First-principles data

[PBEsol] monoclinic AgCNS, +6.75% shear strain between [100] and [010] (remark: doubtful: it relaxed to a cell whose proportions differ from the given one's by over 8%): mh* (harmonic average over directions) = 1.076 m_e, energy difference ΔE with respect to the unstrained lattice = 4.122 meV/atom, stress in shear = 1.125 GPa
[PBEsol] TaBiSr2O6 (Fm-3m, No. 225): mh* (harmonic average over directions) = 0.344 m_e
[r2SCAN+D3(BJ)] AsSe (P21/c), +1% uniaxial strain along [010]: mh* (harmonic average over directions) = 0.822 m_e
[SCAN] CdK4AsP (R3m, No. 160) (remark: doubtful): mh* (harmonic average over directions) = 2.150 m_e
[mBEEF] Mg4CsSbP2 (P4/mmm, No. 123): mh* (harmonic average over directions) = 0.547 m_e
[WC] Li2Ba2AsBi (P-6m2, No. 187), on the lattice of Li2Ba2SbBi: mh* (harmonic average over directions) = 0.196 m_e
[r2SCAN+rVV10] PtHfS3Te (P3m1, No. 156): mh* (harmonic average over directions) = 1.595 m_e
[r2SCAN] AuBa2S2Br (R-3m, No. 166) (remark: doubtful): mh* (harmonic average over directions) = 3.074 m_e
[LDA] Pb2ZrTiO6 (Pmm2), -1.5% biaxial strain in the (001) plane (remark: doubtful): mh* (harmonic average over directions) = 0.476 m_e
[TASK] C6H8O4 (P1, No. 1), at 4 GPa (remark: doubtful: the cell's symmetry or starting geometry may have kept it from a lower structure): mh* (harmonic average over directions) = 4.548 m_e
[PBEsol] HfAg2SO6 (R3, No. 146): mh* (harmonic average over directions) = 1.584 m_e, median energy of optical transitions = 6.986 eV
[r2SCAN] HfLa2MgO6 (R-3, No. 148): mh* (harmonic average over directions) = 1.115 m_e